Computed values

Within DFT (r2SCAN), Bi impurity in Ti$_5$Si$_3$ (P6$_3$/mcm) (rich limits set by the pure elements or spontaneous vacancies, ignoring other compounds) (remark: this method missed its lab check) is found to have an equilibrium activation energy of diffusion by Ti vacancies, from its most stable site (Ti-rich) of 8.47 eV and an equilibrium activation energy of diffusion by Ti vacancies, from its most stable site (Si-rich) of 3.69 eV.